Calculated properties

Crystal, Symmetry, Case, Functional, Remark, Result
I1 Mg1 Sb1 Se2, No. 12, -, DFT-r2SCAN, -, theoretical smallest direct gap 1.577 eV
As1 Pd1 Ru1, No. 216, "(110) face, 10.1 Å film", DFT (LDA), -, density of states within about 0.2 eV of the Fermi level 0.657 states/eV per atom
Al3 As8 In5, No. 16, "neutral antisite aluminum on the indium sublattice (Al(In)) (site 4 of 4), 32-atom cell", GW (G₀W₀@PBE), -, theoretical widest gap near the Fermi level 1.137 eV; theoretical gap between filled and empty levels 1.137 eV
AlB2-type VB2, No. 191, "sodium incorporated on the vanadium sublattice (Na(V)), 1 in 8", DFT-HSE06, doubtful: it includes the strain energy of another functional's geometry, substitution energy 3.9 eV
YVO4, I41/amd, "As substituting for O, 1 in 24", DFT-PBEsol, -, lattice constant a 7.197 Å; lattice constant c 6.300 Å; mean distance from the doped site to its nearest neighbour 2.196 Å; change in volume per atom 3.369 %
CuInCl4, I-4, -, DFT-HSE06, -, theoretical gap between filled and empty levels 2.929 eV
Al5 Co4 Pd1, No. 123, "(110) face, 7.9 Å film", DFT-HSE06, doubtful: it includes the strain energy of another functional's geometry, surface energy 2.4 J/m2
Ge4 Pt2 Ta1 Zr3, No. 8, -, DFT-r2SCAN, -, volume 18 Å³/atom